crystal, space group, system, method, remark, ⁶⁹Ga isotropic hyperfine coupling [MHz], ⁶⁹Ga anisotropic hyperfine parameter b (A∥ = a + 2b) [MHz]
wurtzite gallium nitride, No. 186, "Al_{Ga}–Zn_{Ga}, charge 0, spin 1/2, about C1 symmetry, nucleus: Ga with 4 N at 1.93 to 1.96 Å, 1.95 Å from the atom with the most spin, the 3rd highest in isotropic coupling's size of 3 such", r2SCAN on HSE06 geometries, the isotropic part lacks core polarization; in a test radical the isotropic part was over 25% off the all-electron value, -72.6, 1.56
β-gallium(III) oxide, No. 12, "W_{Ga}, charge +1, spin 1, on the Ga site with 6 O at a mean 2.00 Å, about C1 symmetry, nucleus: Ga with 6 O at 1.91 to 2.13 Å, 3.13 Å from the atom with the most spin", PBEsol on HSE06 geometries, the isotropic part lacks core polarization, 162, 1.60